- ScZn2Si [P4/mmm]: OFR2 density of states N(E) averaged over approximately EF ± 0.2 eV 0.262 states/eV per atom, average vF 8.587 10⁵ m/s
- TiPtCu2 [P4/mmm]: DFT-PBEsol density of states N(E) averaged over approximately EF ± 0.2 eV 1.308 states/eV per atom, average vF 2.322 10⁵ m/s, Voigt–Reuss–Hill shear modulus 36.45 GPa, VRH-averaged elastic modulus E 102.6 GPa, elastic stiffness coefficient c11 224.3 GPa, elastic stiffness coefficient c12 194.8 GPa
- Sr₃CuAg₂As₃ [R32], -1% (10-10) biaxial strain: r²SCAN+rVV10 density of states N(E) averaged over approximately EF ± 0.2 eV 0.134 states/eV per atom, ΔE vs. the undeformed cell 1.820 meV atom⁻¹, half-trace of the in-plane stress tensor (compression negative) -1.249 GPa
- BaTeSe₂ [P4mm], under biaxial strain of +2% in the (001) plane, other dimensions fixed: LAK (remark: doubtful: the k-points may have missed a band edge, or a crossing of bands) density of states N(E) averaged over approximately EF ± 0.2 eV 0.049 states/eV per atom
- RhCo₂Sn [P4/mmm]: r²SCAN+rVV10 density of states N(E) averaged over approximately EF ± 0.2 eV 0.454 states/eV per atom, average vF 3.813 10⁵ m/s, spin polarization P close to the Fermi level -48.39 %, largest on-site spin moment 1.802 μ_B
- ordered V₃W₀.₅Mo₀.₅ [P4/mmm]: LDA (VWN) density of states N(E) averaged over approximately EF ± 0.2 eV 1.426 states/eV per atom
- Ba₂RuZnO₆ [Fm-3m]: DFT-r2SCAN (remark: not the ground state) density of states N(E) averaged over approximately EF ± 0.2 eV 0.500 states/eV per atom, spin polarization P close to the Fermi level 100 %, largest on-site spin moment 1.189 μ_B
- In2B2AsBi3 [C2]: DFT (LDA) density of states N(E) averaged over approximately EF ± 0.2 eV 0.032 states/eV per atom
- AuF2 [Cmce], -2% uniaxial strain along [001]: vdW-DF2 density of states N(E) averaged over approximately EF ± 0.2 eV 0.623 states/eV per atom, ΔE vs. the undeformed cell 0.362 meV atom⁻¹, applied uniaxial stress (σ > 0 for tension) -0.265 GPa
- Zr₂As [P-62m]: BEEF-vdW density of states N(E) averaged over approximately EF ± 0.2 eV 0.894 states/eV per atom
- Ti₂TaZn [P4/mmm]: optB88-vdW density of states N(E) averaged over approximately EF ± 0.2 eV 1.314 states/eV per atom, average vF 2.910 10⁵ m/s
- MoGeC2 [P3m1], on the lattice of MoSiC2: MS1 density of states N(E) averaged over approximately EF ± 0.2 eV 0.382 states/eV per atom
- Mg₂Co₃In [Cmmm], constrained to the Mg₂Rh₃In lattice: DFT-r2SCAN density of states N(E) averaged over approximately EF ± 0.2 eV 0.563 states/eV per atom, spin polarization P close to the Fermi level -52.95 %, largest on-site spin moment 1.877 μ_B
- TiNiCo₄ [F-43m]: DFT-r2SCAN (remark: doubtful) density of states N(E) averaged over approximately EF ± 0.2 eV 1.115 states/eV per atom, spin polarization P close to the Fermi level -63.23 %, largest on-site spin moment 1.798 μ_B
- IrPdAl₄ [C2/m]: DFT-r2SCAN density of states N(E) averaged over approximately EF ± 0.2 eV 0.208 states/eV per atom, directionally averaged bare plasma frequency 4.300 eV, bulk resistivity × MFP, directional mean 20.34 10⁻¹⁶ Ω m²
- Sc3AlO [Pm-3m]: WC density of states N(E) averaged over approximately EF ± 0.2 eV 0.635 states/eV per atom
- In₂AlP₃ [P-3m1], under biaxial strain of -3% in the (0001) plane, other dimensions fixed: vdW-DF3-opt2 density of states N(E) averaged over approximately EF ± 0.2 eV 0.472 states/eV per atom, ΔE vs. the undeformed cell 22.62 meV atom⁻¹, half-trace of the in-plane stress tensor (compression negative) -6.624 GPa
- PtLiZn [I4mm]: DFT-r2SCAN density of states N(E) averaged over approximately EF ± 0.2 eV 0.306 states/eV per atom, average vF 6.599 10⁵ m/s, directionally averaged bare plasma frequency 5.917 eV, Drude ħω_p (ab-plane component) 4.941 eV, c-axis unscreened plasma energy 7.498 eV, bulk resistivity × MFP, directional mean 11.42 10⁻¹⁶ Ω m²
- Mo₃Ru₄Al [Cmmm], constrained to the Ta₃Ru₄Al lattice: SOGGA density of states N(E) averaged over approximately EF ± 0.2 eV 1.008 states/eV per atom
- InRhPdZn [F-43m], constrained to the CdRhPdZn lattice: SCAN+rVV10 density of states N(E) averaged over approximately EF ± 0.2 eV 0.459 states/eV per atom, average vF 5.590 10⁵ m/s
- Cu₆In₂N [Fm-3m]: HISS (remark: doubtful) density of states N(E) averaged over approximately EF ± 0.2 eV 0.338 states/eV per atom
- Sc2SeP [R3m]: DFT-r2SCAN density of states N(E) averaged over approximately EF ± 0.2 eV 0.515 states/eV per atom, average vF 3.529 10⁵ m/s, directionally averaged bare plasma frequency 3.187 eV, Drude ħω_p (ab-plane component) 3.804 eV, c-axis unscreened plasma energy 1.238 eV, bulk resistivity × MFP, directional mean 19.27 10⁻¹⁶ Ω m²
- VPdNi₂Ge₂ [P4mm], under an applied pressure of 10 GPa: HISS density of states N(E) averaged over approximately EF ± 0.2 eV 0.392 states/eV per atom
- MgYZn₂Pb [I-4m2]: HSEsol density of states N(E) averaged over approximately EF ± 0.2 eV 0.184 states/eV per atom